Calculated properties

| Formula | Symmetry | Theory | Result |
|---|---|---|---|
| Eu2Be2GeO7 | P-421m | r2SCAN | mean Bader basin volume (Eu) 14.9 Å³; mean Bader basin volume (Be) 1.4 Å³; mean Bader basin volume (Ge) 7.2 Å³; mean Bader basin volume (O) 13.8 Å³ |
| BaAg2F8 (barium silver fluoride) | I-4 | r2SCAN | mean Bader basin volume (Ag) 15.1 Å³; mean Bader basin volume (Ba) 23.3 Å³; mean Bader basin volume (F) 14.6 Å³ |
| intermetallic LaScGa | Pnma | r2SCAN | mean Bader basin volume (La) 27.5 Å³; mean Bader basin volume (Sc) 15.0 Å³; mean Bader basin volume (Ga) 35.9 Å³ |
| Sc2Ta4C3P3 | C2/c | r2SCAN | mean Bader basin volume (Sc) 9.2 Å³; mean Bader basin volume (Ta) 12.4 Å³; mean Bader basin volume (C) 13.2 Å³; mean Bader basin volume (P) 19.7 Å³ |
| Tl3Cd2MnF9 (thallium cadmium manganese fluoride) | P-3m1 | r2SCAN+U | mean Bader basin volume (Tl) 27.6 Å³; mean Bader basin volume (Cd) 13.5 Å³; mean Bader basin volume (Mn) 9.5 Å³; mean Bader basin volume (F) 14.2 Å³ |
| intermetallic Ir2Ga13 | P-1 | r2SCAN | mean Bader basin volume (Ir) 22.1 Å³; mean Bader basin volume (Ga) 16.8 Å³ |
| Rb2TlRhF6 (rubidium thallium rhodium fluoride) | Fm-3m | r2SCAN | mean Bader basin volume (Rb) 28.0 Å³; mean Bader basin volume (Tl) 25.4 Å³; mean Bader basin volume (Rh) 11.9 Å³; mean Bader basin volume (F) 15.8 Å³ |
| BaLaCuTe3 | Pnma | r2SCAN+rVV10 | mean Bader basin volume (Ba) 28.6 Å³; mean Bader basin volume (La) 22.9 Å³; mean Bader basin volume (Cu) 17.1 Å³; mean Bader basin volume (Te) 43.5 Å³ |
| C7H8AgN3O4 | P-1 | r2SCAN+rVV10 | mean Bader basin volume (Ag) 22.2 Å³; mean Bader basin volume (C) 8.7 Å³; mean Bader basin volume (O) 15.2 Å³; mean Bader basin volume (N) 12.4 Å³; mean Bader basin volume (H) 4.1 Å³ |
| NiScF5 | C2/c | r2SCAN+U | mean Bader basin volume (Ni) 9.0 Å³; mean Bader basin volume (Sc) 8.2 Å³; mean Bader basin volume (F) 14.4 Å³ |
| ordered Rb0.75K0.25O2 | I-42m | r2SCAN | mean Bader basin volume (Rb) 27.6 Å³; mean Bader basin volume (K) 21.1 Å³; mean Bader basin volume (O) 17.8 Å³ |
| CaBi2RhO6 (calcium bismuth rhodium oxide) | P21/c | r2SCAN | mean Bader basin volume (Ca) 11.6 Å³; mean Bader basin volume (Bi) 18.5 Å³; mean Bader basin volume (Rh) 10.9 Å³; mean Bader basin volume (O) 12.9 Å³ |